With r2SCAN+rVV10, we obtain for a surface Al atom (bonded to 8 Al, and to Ru of the adsorbate; 0.2 Å above the adsorbate-free surface's top heavy atom) beside the adsorbed product of the step RuCp2 → Ru(C5H5)* + C5H5* on bare Al(111) (coverage 0.91 per nm²) (remark: the product may have lower forms) a smallest bonded Al–Al distance of 2.76 Å, an upper end of the Al–Al bond-length range of 2.98 Å and an Al–Ru bond length to the adsorbate of 2.66 Å.